{"formula": "surface of dried amorphous SiO2, with exposed Si atoms under strain and 1.4 free OH per square nanometre", "case": "C atom (in C3H8N; bonded to 3 H and C) of reacted Zr(NEtMe)4 (split into C9H24N3Zr (on O and Si) and C3H8N (on Si)), surface coverage 0.69 nm⁻²", "xc": "r2SCAN+rVV10", "remark": "one small patch, and a learned potential made the glass; the surface is metastable, as it has a lower form; other products may be lower", "bond length C-H [Å]": 1.09, "bond length C-C [Å]": 1.52, "height above the adsorbate-free surface's top heavy atom [Å]": 1.8}